Calculated properties

(100)-oriented tetragonal BaNi2SnSb surface (space group P4/nmm, tetragonal), 9.0 Å slab
functional: GGA-PBEsol
work function: 3.8 eV

rhombohedral SnGe13 (space group R3m, rhombohedral), H_{i}^0, 42-atom host supercell, Sn-rich regime
functional: HSE
remark: doubtful
defect formation energy: 1.8 eV

monoclinic Cu2AgInP2O8 (space group C2/m, monoclinic)
functional: GGA-PBEsol
remark: doubtful: the cell and its end members may not have kept one structure
energy of mixing from Ag3InP2O8 and Cu3InP2O8 in the C2/m structure: -2.361 meV/atom

triclinic silicon dioxide (space group P1, triclinic), H_{O} (site 3 of 8), on 1 of 32 sublattice sites
functional: MACE-MPA-0 (machine-learned potential)
substitution energy: 5.4 eV